First-principles data

rMS-RPBEl run on Al2AuZr (Cmcm) finished: mean density of states in a window of roughly ±0.2 eV centred on EF = 0.603 states/eV per atom
hybrid DFT (HSE06) run on CoMn8 (I4/mmm) (remark: not the ground state; doubtful) finished: mean density of states in a window of roughly ±0.2 eV centred on EF = 0.748 states/eV per atom
HSEsol run on Ti2MoGe2Si4 (C222), (001) surface, 19.6 Å film finished: mean density of states in a window of roughly ±0.2 eV centred on EF = 0.439 states/eV per atom
hybrid DFT (HSE06) run on GaNi3Mn, slab model of the (110) surface, with a thickness of about 8 Å, orientation given in the ordered crystal's own axes finished: mean density of states in a window of roughly ±0.2 eV centred on EF = 0.300 states/eV per atom, spin polarization P close to the Fermi level = -9.12 %, largest local spin magnetic moment μ_spin = 4.137 Bohr magnetons
DFT (r2SCAN) run on FeMnAs(10-10) surface (P-62m), 5.4 Å thick finished: mean density of states in a window of roughly ±0.2 eV centred on EF = 0.576 states/eV per atom, spin polarization P close to the Fermi level = -20.75 %, largest local spin magnetic moment μ_spin = 3.712 Bohr magnetons
WC run on InCu5Au6, slab model of the (001) surface, approx. thickness: 13 Å, orientation: {110} (parent cubic basis) finished: mean density of states in a window of roughly ±0.2 eV centred on EF = 0.278 states/eV per atom
PBEsol+SOC run on MnAu3 (P63/mmc), (0001) surface, 7.0 Å film (remark: not the ground state; doubtful) finished: mean density of states in a window of roughly ±0.2 eV centred on EF = 0.404 states/eV per atom
DFT-PBEsol run on Co3W, slab model of the (100) surface, film thickness ca. 8 Å, {0001} surface in the underlying hexagonal setting finished: mean density of states in a window of roughly ±0.2 eV centred on EF = 1.058 states/eV per atom, spin polarization P close to the Fermi level = -44.59 %, largest local spin magnetic moment μ_spin = 0.925 Bohr magnetons
BEEF-vdW run on Gd2CCl(11-20) surface (R-3m), 7.3 Å thick finished: mean density of states in a window of roughly ±0.2 eV centred on EF = 0.943 states/eV per atom, spin polarization P close to the Fermi level = -56.73 %, largest local spin magnetic moment μ_spin = 6.873 Bohr magnetons
HSEsol run on Pt6Ba2GeAs(11-20) surface (R-3m), 6.7 Å thick finished: mean density of states in a window of roughly ±0.2 eV centred on EF = 0.378 states/eV per atom
DFT-PBEsol run on Ag7Au3(110) surface (C2/m), 7.8 Å thick finished: mean density of states in a window of roughly ±0.2 eV centred on EF = 0.307 states/eV per atom
MS-PBEl run on SnPdBa(001) surface (P2_13), 10.6 Å thick finished: mean density of states in a window of roughly ±0.2 eV centred on EF = 0.597 states/eV per atom